Computed values

| Crystal | System | Method | Remark | Result |
|---|---|---|---|---|
| a free-standing (211) film of 5 cation layers cut from antipolar orthorhombic (Pbca) Hf0.5Zr0.5O2 | indexed on a 10.0 × 5.2 × 5.1 Å cell, Hf and Zr in alternate planes, bare | r²SCAN+rVV10 | not checked against measurements | interplanar spacing of cation planes 1 and 2, indexed from the surface with the higher vacuum energy level 2.954 Å; interplanar spacing of cation planes 2 and 3, indexed from the surface with the higher vacuum energy level 2.949 Å; interplanar spacing of cation planes 3 and 4, indexed from the surface with the higher vacuum energy level 2.949 Å; interplanar spacing of cation planes 4 and 5, indexed from the surface with the higher vacuum energy level 2.955 Å |
| freestanding (111)-oriented monoclinic ZrO$_{2}$ (P21/c) thin film with a thickness of 8 cation layers | O → 2 F substitution, 4 per 49 Å² on each side | r²SCAN+rVV10 | not checked against measurements | out-of-plane distance between metal-ion layers 1 and 2, numbered from each free surface and averaged over the two 2.921 Å; out-of-plane distance between metal-ion layers 2 and 3, numbered from each free surface and averaged over the two 2.842 Å; out-of-plane distance between metal-ion layers 3 and 4, numbered from each free surface and averaged over the two 2.843 Å; out-of-plane distance between metal-ion layers 4 and 5, numbered from each free surface and averaged over the two 2.842 Å |
| freestanding (011)-oriented monoclinic HfO$_{2}$ (P21/c) thin film with a thickness of 8 cation layers | surface cell: 1 × 2, adsorbates: none | r²SCAN+rVV10 | not checked against measurements | out-of-plane distance between metal-ion layers 1 and 2, numbered from each free surface and averaged over the two 1.253 Å; out-of-plane distance between metal-ion layers 2 and 3, numbered from each free surface and averaged over the two 2.273 Å; out-of-plane distance between metal-ion layers 3 and 4, numbered from each free surface and averaged over the two 1.472 Å; out-of-plane distance between metal-ion layers 4 and 5, numbered from each free surface and averaged over the two 2.177 Å |
| a free-standing (001) film of 6 cation layers cut from θ (C2/m) Al2O3 | indexed on a 11.8 × 2.9 × 5.6 Å cell, 2×1 cell, with 1 × (O added as a peroxide) on each face per 34 Å² cell | r²SCAN+rVV10 | not checked against measurements | out-of-plane distance between metal-ion layers 1 and 2, numbered from each free surface and averaged over the two 2.646 Å; out-of-plane distance between metal-ion layers 2 and 3, numbered from each free surface and averaged over the two 2.838 Å; out-of-plane distance between metal-ion layers 3 and 4, numbered from each free surface and averaged over the two 2.600 Å |